DFT results

DFT (PBEsol) run on Ag1 Al4 Co2 Ni1 (Cmmm) finished: near-Fermi-level density of states (DOS, window half-width ≈ 0.2 eV) = 0.481 states/eV per atom, G_Hill = 72.90 GPa, modulus of elasticity (Hill average) = 190.1 GPa, Poisson's ratio (Voigt–Reuss–Hill average) = 0.304, longitudinal sound speed in the polycrystalline material = 6.303 km/s, transverse sound velocity vt of the polycrystalline aggregate = 3.347 km/s
vdW-DF3-opt1 run on Au3 Cu1 In1, film with its surfaces parallel to the (100) planes, film thickness ~8 Å, plane indexed on the ordered lattice, Sn replacing the outermost In atoms finished: near-Fermi-level density of states (DOS, window half-width ≈ 0.2 eV) = 0.412 states/eV per atom
DFT (PBEsol) run on W2Mo (Cmcm), (010) surface, 13.3 Å film finished: near-Fermi-level density of states (DOS, window half-width ≈ 0.2 eV) = 0.676 states/eV per atom
DFT (PBEsol) run on Ag2 Rh1 Sr4, film with its surfaces parallel to the (110) planes, film thickness ~13 Å, plane indexed on the ordered lattice, Ca replacing the outermost Sr atoms finished: near-Fermi-level density of states (DOS, window half-width ≈ 0.2 eV) = 0.677 states/eV per atom
SOGGA run on B2 VRu (Pm-3m), (110) surface, 4.2 Å film finished: near-Fermi-level density of states (DOS, window half-width ≈ 0.2 eV) = 1.147 states/eV per atom
HSE12s run on Mn4AuC2As (P-6m2), (11-20) surface, 4.4 Å film finished: near-Fermi-level density of states (DOS, window half-width ≈ 0.2 eV) = 0.199 states/eV per atom, degree of spin polarisation around EF = 86.78 %, maximum site-projected spin moment = 3.877 Bohr magnetons
r2SCAN meta-GGA run on Cu2 Ni1 Sr1 (11-20) (R-3m), 4.1 Å slab finished: near-Fermi-level density of states (DOS, window half-width ≈ 0.2 eV) = 0.588 states/eV per atom
DFT-LDA run on NbFe2In (Fm-3m), (110) surface, 4.3 Å film finished: near-Fermi-level density of states (DOS, window half-width ≈ 0.2 eV) = 1.455 states/eV per atom, degree of spin polarisation around EF = -21.30 %, maximum site-projected spin moment = 1.864 Bohr magnetons
HSE12 run on Al1 La3 Mg1 (001) (Cmcm), 8.2 Å slab finished: near-Fermi-level density of states (DOS, window half-width ≈ 0.2 eV) = 0.723 states/eV per atom
DFT-LDA run on NaCl-type YS (001), 8.2 Å slab finished: near-Fermi-level density of states (DOS, window half-width ≈ 0.2 eV) = 0.347 states/eV per atom
r2SCAN meta-GGA run on Se6 Sn2 Ta1 (C2/m) finished: near-Fermi-level density of states (DOS, window half-width ≈ 0.2 eV) = 0.195 states/eV per atom
DFT (PBEsol) run on Ga1 In4 Te5 (010) (Immm), 6.1 Å slab (remark: doubtful) finished: near-Fermi-level density of states (DOS, window half-width ≈ 0.2 eV) = 0.303 states/eV per atom
r2SCAN meta-GGA run on Pd3 W1 (100) (Pmmn), 9.0 Å slab finished: near-Fermi-level density of states (DOS, window half-width ≈ 0.2 eV) = 0.799 states/eV per atom
HSE03 run on Pt2 W1 (Cmcm) finished: near-Fermi-level density of states (DOS, window half-width ≈ 0.2 eV) = 0.343 states/eV per atom
DFT (PBEsol) run on Fe2 Ge1 (I4/mmm) finished: near-Fermi-level density of states (DOS, window half-width ≈ 0.2 eV) = 0.921 states/eV per atom, Fermi velocity averaged over the Fermi surface = 3.297 10⁵ m/s, degree of spin polarisation around EF = -46.44 %, G_Hill = 48.83 GPa, modulus of elasticity (Hill average) = 132.3 GPa, C11 = 164.5 GPa
r2SCAN+SOC run on Sc2PtPd (Fm-3m), (110) surface, 9.2 Å film (remark: doubtful) finished: near-Fermi-level density of states (DOS, window half-width ≈ 0.2 eV) = 0.546 states/eV per atom
HSE06 hybrid DFT run on Bi1 Te1 Y2 (11-20) (R-3m), 6.6 Å slab finished: near-Fermi-level density of states (DOS, window half-width ≈ 0.2 eV) = 0.294 states/eV per atom
DFT-LDA run on Al4 Cu2 Ti3 (001) (C2/m), 20.3 Å slab finished: near-Fermi-level density of states (DOS, window half-width ≈ 0.2 eV) = 0.628 states/eV per atom
SG4 run on Ag2 Rh1 Zr1 (100) (I4/mmm), 5.7 Å slab finished: near-Fermi-level density of states (DOS, window half-width ≈ 0.2 eV) = 0.687 states/eV per atom
r2SCAN+rVV10 run on LaCoC (P21/c), (010) surface, 12.5 Å film finished: near-Fermi-level density of states (DOS, window half-width ≈ 0.2 eV) = 0.426 states/eV per atom
r2SCAN meta-GGA run on YbPt2B (P6222), (11-20) surface, 3.6 Å film (remark: doubtful) finished: near-Fermi-level density of states (DOS, window half-width ≈ 0.2 eV) = 2.160 states/eV per atom
rev-vdW-DF2 run on Ag1 Pd1 Sr2 (110) (Fm-3m), 10.6 Å slab finished: near-Fermi-level density of states (DOS, window half-width ≈ 0.2 eV) = 0.494 states/eV per atom
r2SCAN+SOC run on YPt2GaGe (P4/nmm) finished: near-Fermi-level density of states (DOS, window half-width ≈ 0.2 eV) = 0.535 states/eV per atom
DFT (PBEsol) run on Al4 Co2 Ir1 (R-3m) finished: near-Fermi-level density of states (DOS, window half-width ≈ 0.2 eV) = 0.594 states/eV per atom